Simulation summary

thermal ALD of Rh on Rh(211) from Rh(CH2CHCH2)3, then O3, then H2 (doses: 10 Pa for 2 s then 100 Pa for 10 s then 100 Pa for 10 s, with 5 s purges) was studied in a mean-field microkinetic model on r2SCAN+rVV10//rev-vdW-DF2 (worse than guessing on published processes) (remark: this model missed its lab check; every site acts as a step edge in the model; the precursor already loosens a ligand as it lands; the model has no sink for the precursor's carbon, so any that stays limits growth; the slab's lower magnetic state isn't used; self-limited growth), where its net growth per cycle (GPC) of Rh at 100 °C equals 0.57 atoms/nm², its net growth per cycle (GPC) of Rh at 300 °C equals 1.8 atoms/nm² and its net growth per cycle (GPC) of Rh at 400 °C equals 1.8 atoms/nm².